Simulation summary

monoclinic ordered Ga0.25Al0.75P0.5Sb0.5 in Cm, no. 8, substitutional Si on the P site (SiP) (next to 2 Al and 2 Ga), substituted fraction x = 1/12
functional: r²SCAN
remark: doubtful
ΔE_sub: 1.71 eV